DFT results

According to HSE, a Si dangling bond (backed by three N) near the interface of SiO2 on Si3N4 (2.0 Å into the amorphous Si3N4 from interface 1) (remark: one site in one model; this method missed its lab check) has a (0/-1) charge transition level above the VBM of amorphous SiO2 of 5.20 eV and an E_CBM(a-SiO2) − ε(0/-1) of 2.28 eV.
According to HSE, a Si vacancy near the interface of SiO2 on the polar faces of 4H-SiC (model 4) (SiO2 on carbon-face (000-1) 4H-SiC, site in the SiC 3.8 Å away from interface 2, with 4 nearest-neighbour C) (remark: one site in one model; this method missed its lab check) has a (-2/-3) charge transition level above the VBM of amorphous SiO2 of 5.30 eV and an E_CBM(a-SiO2) − ε(-2/-3) of 2.17 eV.